Computed values

Crystal; Space group; System; Functional; Remark; Result
Ta/Ir(100) (single adatom); -; -; r2SCAN+rVV10; -; "adatom–Ir bond length (shortest) at the most stable site 2.49 angstrom; perpendicular height over the clean surface's highest atom, in the most favorable site 1.65 angstrom; Bader charge in the ground-state adsorption site 1.31 e; adatom local spin magnetic moment, magnitude, by Hirshfeld analysis at the energetically most favourable site 0.00 μB"
Al3Ni2; P-3m1, No. 164; Os diffusion via vacancies, Al-site substitutional–vacancy pair, vacancy also on the Al site; r²SCAN; "not checked against measurements; the host rearranges differently round the pair and the lone vacancy; in the lowest pair an atom of Ni has filled the Al vacancy and left its own site empty"; E_b(solute–vacancy), with E_b > 0 for attraction 0.28 eV
reactant complex of the gas-phase abstraction Rh(Me-amd)(CO)2 + O → Rh(CH3NC(CH2)NCH3)(CO)2 + OH; -; "triplet; Me-amd: N,N'-dimethylacetamidinate"; ωB97M-V//ωB97X-D3(BJ); not checked against measurements; H − H(separated reactants) at 298 K -100.1 kJ/mol
non-crystalline In–Ga–Zn oxide with [In]:[Ga]:[Zn] = 1:3:2; -; "O atom (bonded to 2 Ga and 1 Zn; 3.82 Å from the defect) at interstitial H (charge -1; as a hydroxyl; nearest metals Ga at 2.5 Å, Zn at 2.5 Å, Zn at 2.6 Å, Ga at 2.7 Å and In at 2.9 Å)"; r²SCAN; "not checked against measurements; a learned potential made the glass; metals trap two of the electrons, and in HSE06 such forms are almost never as stable as charge +1; includes a lasting rearrangement of the glass; without the cell's charged background, about 0.2 eV higher per unit of positive charge; with the core hole its sign may differ"; "initial-state oxygen 1s core-electron binding energy minus its mean value in the film without defects -0.51 eV; initial-state ΔBE(O 1s) vs. the same atom without the defect 0.02 eV"
dissociation of SiHF2* into SiHF* and F* on the Si-terminated HfSi(210) surface (lattice parameters b < c < a); -; -; r2SCAN+rVV10//rev-vdW-DF2; the same calculation in rev-vdW-DF2 missed its lab check; transition-state energy relative to the adsorbed reactant 0.35 eV
periclase (MgO); -; Sc-B pair (Sc(Mg)–B(Mg)), charge +2, Cs symmetry, local vibrational mode: the 4th highest of 4; r²SCAN; its lab check passed, but had no case like this; "harm. freq. 758 cm^-1; harmonic LVM frequency for ¹⁰B instead of ¹¹B at the defect B site 779 cm^-1"
CoSi2; Fm-3m, No. 225; one F atom captured by the Si monovacancy, F coordination: 1 Si + 2 Co, incl. E_f(V_Si) vs. elemental Si, F source: HF, H2 released; RPBE on rescaled r2SCAN geometries; not checked against measurements; "E_sol (no ZPE) 3.32 eV; dissolution energy with r2SCAN zero-point correction 3.27 eV"
free-standing slab model of the anatase (I41/amd) TiO2 (101) surface containing 6 cation layers; -; 2×1, bare, 1 Y for Ti and 1 interstitial H per cell (39 Å²), dopants in the cation layer just beneath the outermost one; one-shot HSE06 on r2SCAN+rVV10 orbitals and geometries; the same calculation in r2SCAN+rVV10 missed its lab check; segregation energy ΔE_seg (zero for Y at the film centre, negative = more stable) -0.094 eV per Y